compound & case & method & remark & result \\
\hline
freestanding HfO$_2$ membrane with (110) faces and 4 cation layers, derived from the tetragonal P42/nmc polymorph & hkl for a 3.6 × 3.6 × 5.2 Å cell, adsorbate-free, in-plane cell optimized, symmetry enforced, areas quoted as cleaved & PBEsol on r²SCAN+rVV10 geometries & not checked against measurements; keeps its phase only while its symmetry is held & surface energy (mean of both faces) 2.06 J/m2; energy above the bulk monoclinic (P21/c) polymorph 971.2 meV per cation; unsigned vacuum potential jump ΔV$_{vac}$ between opposite faces 0.00 eV \\
a free-standing (-111) film of 5 cation layers cut from monoclinic (P21/c) ZrO2 & with 1 HF taken up on each face per 44 Å² cell & r²SCAN on r²SCAN+rVV10 geometries & not checked against measurements & surface energy (mean of both faces, relative to the crystal and free HF at 0 K) 0.43 J/m2; total energy referenced to the bulk monoclinic (P21/c) crystal and isolated HF molecules at T = 0 K 119.6 meV per cation; ΔE$_{ads}$ per HF vs. the bare slab (exothermic if negative) -1.962 eV \\
substrate-free Hf$_{0.5}$Zr$_{0.5}$O$_2$ film with a thickness of 5 cation layers, cut parallel to the (111) plane of the polar Pca21 crystal & polar axis: c, ordering: alternate Hf and Zr planes, cell area: 45 Å², adsorbed per face: 4 H$_2$O/cell, positive-to-negative face transfer: 1 H⁺/cell & r²SCAN on r²SCAN+rVV10 geometries & not checked against measurements & surface energy (mean of both faces, relative to the crystal and free H2O at 0 K) -0.32 J/m2; total energy referenced to the bulk monoclinic (P21/c) crystal and isolated H$_2$O molecules at T = 0 K -36.5 meV per cation; E(parent bulk) − E(monoclinic P21/c bulk) 54.6 meV per cation; H$_2$O adsorption energy per cell relative to the bare film (negative = favorable) -9.831 eV \\